Task: estimate the r2SCAN meta-GGA result for Ge3 Si1 Sr2 Zn4 (space group P-4m2).
Answer: Im ε_inter at ħω = 3 eV 21 and Im ε_inter at ħω = 5 eV 7.2

Task: estimate the r2SCAN meta-GGA result for Ag2 Y1 Zn9 (space group R-3m).
Answer: Im ε_inter at ħω = 0.5 eV 83, Im ε_inter at ħω = 0.75 eV 50, Im ε_inter at ħω = 1 eV 41, Im ε_inter at ħω = 1.25 eV 41, Im ε_inter at ħω = 1.5 eV 34 and Im ε_inter at ħω = 2 eV 29